DFT results

Q: What does r²SCAN give for off-center O on Ru's site in Ru-Al compound Ru₂Al₃ (I4/mmm)?
A: The relaxation volume (245-site supercell) is 1.0 Å³, the distance from the defect atom to the nearest Al atom is 1.80 Å, the displacement of the O defect atom from the center of its site is 1.33 Å and the Bader charge of the O defect atom is -1.93 e.

Q: What does RPBE give for Ag on Ni's site next to a vacancy of Ni in MnP-type NiSi (Pnma) (in the lowest form on its migration path) (remark: a rival form or path lies close; not checked against measurements)?
A: The relaxation volume is 4.0 Å³.

Task: estimate the r²SCAN result for Ar on W's site in W (Im-3m).
Answer: relaxation volume (216-site supercell) 2.6 Å³, distance from the defect atom to the nearest W atom 2.78 Å and Bader charge of the Ar defect atom -0.29 e

Task: estimate the r²SCAN result for Hᵢ migration in CuAl₂ (copper dialuminide) (I4/mcm) (highest saddle point on the [001] migration path, H adjacent to 4 Al) (remark: rough, from a coarse k-mesh).
Answer: relaxation volume 2.7 Å³

Task: estimate the HSE result for a pair made of F incorporated on the O sublattice and a Hf-site vacancy (F(O)–V(Hf)) in zircon-type hafnium(IV) silicate (most stable geometry for each charge state) (remark: not checked against measurements).
Answer: relaxation volume (charge -1, Fermi level at the valence band top) 5.5 Å³, relaxation volume (charge -1, Fermi level at the conduction band bottom) 1.6 Å³, slope of the formation energy with tensile biaxial strain in the (001) plane (charge -1, Fermi level at the valence band top) -45 meV/%, slope of the formation energy with tensile strain under uniaxial stress along [100] (charge -1, Fermi level at the valence band top, minimum over orientations) -82 meV/% and slope of the formation energy with tensile strain under uniaxial stress along [100] (charge -1, Fermi level at the valence band top, maximum over orientations) 40 meV/%

Task: estimate the HSE result for Re incorporated on the Zr sublattice (Re(Zr)) in monoclinic zirconium(IV) oxide (P2₁/c) (most stable geometry for each charge state) (remark: not checked against measurements).
Answer: relaxation volume (charge +2, Fermi level at the valence band top) -5.1 Å³ and relaxation volume (charge +2, Fermi level at the conduction band bottom) -6.3 Å³

Q: What does HSE give for a pair made of Cl incorporated on the O sublattice and an O-site vacancy (Cl(O)–V(O)) in α-aluminum(III) oxide (most stable configuration on the diffusion path) (remark: a rival form or path lies close; not checked against measurements)?
A: The relaxation volume (charge +1, Fermi level at the valence band top) is 9.6 Å³ and the relaxation volume (charge +1, Fermi level at the conduction band bottom) is 17.9 Å³.

Task: estimate the r²SCAN result for interstitial Al in Ni2Al3 (P-3m1).
Answer: relaxation volume (180-site supercell) 7.2 Å³, distance from the defect atom to the nearest Al atom 2.58 Å and Bader charge of the Al defect atom 0.85 e

Task: estimate the HSE result for interstitial Fe (Feᵢ) in HfO₂ (hafnium(IV) oxide) (Pca2₁) (most stable configuration on the diffusion path) (remark: a rival form or path lies close; not checked against measurements).
Answer: relaxation volume (charge +3, Fermi level at the valence band top) 17.1 Å³ and relaxation volume (charge +3, Fermi level at the conduction band bottom) 21.3 Å³

Task: estimate the HSE result for interstitial Co (Coᵢ) in zinc-blende Si₀.₅Ge₀.₅ (ordered alloy, lowest-energy configuration for each charge state) (remark: the spin is unsure; not checked against measurements).
Answer: relaxation volume (charge 0) 5.3 Å³, slope of the formation energy with tensile biaxial strain in the (001) plane (charge 0) -37 meV/% and slope of the formation energy with tensile strain under uniaxial stress along [110] (charge 0) -18 meV/%

Task: estimate the DD-r2SCAN result for Ru incorporated on the Ge sublattice (Ru(Ge)) in rutile germanium(IV) oxide (most stable geometry for each charge state) (remark: not checked against measurements).
Answer: relaxation volume (charge 0) 4.2 Å³

Q: What does r²SCAN give for substitutional Zn (Zn(Mo)) in Mo (molybdenum) (Im3̄m)?
A: The relaxation volume (216-site supercell) is -1.8 Å³, the distance from the defect atom to the nearest Mo atom is 2.76 Å and the Bader charge of the Zn defect atom is -0.14 e.

Task: estimate the r²SCAN result for In on Mo's site in MoSi2 (I4/mmm).
Answer: relaxation volume (225-site supercell) 11.2 Å³, distance from the defect atom to the nearest Si atom 2.73 Å and Bader charge of the In defect atom 0.48 e

Q: What does r²SCAN give for Cu incorporated on the In sublattice (Cu(In)) in zinc-blende indium monophosphide (most stable geometry for each charge state)?
A: The relaxation volume (charge -2, Fermi level at the valence band top) is -17.8 Å³, the relaxation volume (charge -2, Fermi level at the conduction band bottom) is -45.2 Å³, the slope of the formation energy with tensile biaxial strain in the (001) plane (charge -2, Fermi level at the valence band top) is 69 meV/% and the slope of the formation energy with tensile strain under uniaxial stress along [110] (charge -2, Fermi level at the valence band top) is 34 meV/%.

Q: What does r²SCAN give for interstitial O (Oᵢ) in Ni₃Si (trinickel silicide) (Pm3̄m)?
A: The relaxation volume (216-site supercell) is 12.4 Å³, the distance from the defect atom to the nearest Si atom is 1.65 Å and the Bader charge of the O defect atom is -1.36 e.

Q: What does DD-r2SCAN give for a pair made of Al incorporated on the Zr sublattice and N incorporated on the O sublattice (Al(Zr)–N(O)) in ordered Hf₀.₅Zr₀.₅O₂ (Pc) (ordered alloy, lowest-energy configuration for each charge state) (remark: not checked against measurements)?
A: The relaxation volume (charge +1, Fermi level at the valence band top) is 0.9 Å³ and the relaxation volume (charge +1, Fermi level at the conduction band bottom) is 3.1 Å³.